{"compound": "MgSnS3", "space_group": "No. 1", "method": "AM05", "E_form [eV/atom]": -0.64}